First-principles data

compound	symmetry	system	method	remark	³¹P A-tensor principal component of least magnitude [MHz]	³¹P principal hyperfine coupling constant (intermediate in magnitude) [MHz]	³¹P principal hyperfine coupling constant (largest in magnitude) [MHz]
zinc-blende InP	F-43m	Pt on In's site, charge +1, spin 1, about Cs symmetry, nucleus: P with 1 Pt at 2.35 Å and 3 In at 2.59 to 2.63 Å, 2.35 Å from the atom with the most spin, mean of 2 alike	HSE06	the ground state is unsure; the isotropic part lacks core polarization	45.8	63.8	135
zinc-blende SiGe	-	P–P defect pair (P(Si)–P(Ge)), an ordered alloy, charge +1, spin 1/2, about C3v symmetry, nucleus: P with 3 Ge at 2.38 Å and 1 P at 2.68 Å, part of the defect and with the most spin	HSE06	the isotropic part lacks core polarization	1041	1041	1323
zircon (ZrSiO4)	-	P–F defect pair (P(Si)–F(O)), charge +1, spin 1/2, about Cs symmetry, nucleus: P with 3 O at 1.54 Å, part of the defect and with the most spin	HSE06	this charge is never the stable one; the isotropic part lacks core polarization	2249	2252	2767
3C-GaP	-	Mg–Mg defect pair (Mg(Ga)–Mg(Ga)), charge -1, spin 1/2, about C2v symmetry, nucleus: P with 4 Ga at 2.35 to 2.37 Å, 3.76 Å from the atom with the most spin, mean of 4 alike	HSE06	probably depends on the cell's size; the isotropic part lacks core polarization	-4.45	-4.77	27.6